hexagonal Co6BGa2 in P-62m, No. 189, no spin
functional: DFT (PBEsol)
N(E) within ~0.2 eV of E_F: 1.802 states/eV per atom
ΔE vs. the FM-initialized calculation: 66.38 meV per Co atom

rhombohedral BaHgZn2 in R3m, No. 160, on the lattice of BaMgZn2
functional: DFT (PBEsol)
N(E) within ~0.2 eV of E_F: 0.760 states/eV per atom
⟨v_F⟩: 4.558 10⁵ m/s